Crystal	Case	Theory	Remark	Transition level above valence band of amorphous InGaZnO4 (+5/+3) [eV]
nitrogen substituting for oxygen near the interface of amorphous SiO<sub>2</sub> on amorphous InGaZnO<sub>4</sub>, model 2	3.5 Å deep in a-InGaZnO<sub>4</sub>, measured from interface 2	HSE06	one site in one model; includes a wider rearrangement of the stack; an unsure charge correction; its depth differs with its charge; this method missed its lab check	1.05